compound; space group; case; theory; solution energy of La on the Nb site [eV]; enthalpy of solution of La substituting for Nb at the solubility limit [eV]; volume change per La atom substituting for Nb [Å^3]; binding energy E_bind of the La–vacancy pair (La on the Nb sublattice) [eV]
trigonal diniobium carbide; P-3m1; La in dilute solid solution; r²SCAN; 3.29; 3.29; 8.5; 1.29